First-principles data

We ran r2SCAN on Rh4Zn3Ge (space group P4/mmm) and found that its reflectance at 450 nm is 50 %, its reflectance at 550 nm is 52 %, its reflectance at 633 nm is 49 % and its reflectance at 650 nm is 49 %.
We ran r2SCAN on Ba₂Ru₂Ge₂C (space group #12) and found that its reflectance at 450 nm is 40 %, its reflectance at 550 nm is 38 %, its reflectance at 633 nm is 38 % and its reflectance at 650 nm is 38 %.
We ran r2SCAN on LaNiPtGa₂ (space group #129) and found that its reflectance at 450 nm is 49 %, its reflectance at 550 nm is 53 %, its reflectance at 633 nm is 59 % and its reflectance at 650 nm is 60 %.
When NiPtBi (space group #164) is calculated with r2SCAN+rVV10, the reflectance at 450 nm is 59 %, the reflectance at 550 nm is 60 %, the reflectance at 633 nm is 60 % and the reflectance at 650 nm is 60 %.
When Fe12As5 (space group R32) is calculated with r2SCAN, the reflectance at 450 nm is 50 %, the reflectance at 550 nm is 53 %, the reflectance at 633 nm is 56 % and the reflectance at 650 nm is 57 %.
When NbCrB₄ (space group #71) is calculated with r2SCAN, the reflectance at 450 nm is 50 %, the reflectance at 550 nm is 55 %, the reflectance at 633 nm is 61 % and the reflectance at 650 nm is 62 %.
We ran r2SCAN on ZrMnSn (space group #194) and found that its reflectance at 450 nm is 47 %, its reflectance at 550 nm is 46 %, its reflectance at 633 nm is 49 % and its reflectance at 650 nm is 49 %.
When Ni9InSi2 (space group P4/mmm) is calculated with r2SCAN, the reflectance at 450 nm is 59 %, the reflectance at 550 nm is 67 %, the reflectance at 633 nm is 69 % and the reflectance at 650 nm is 69 %.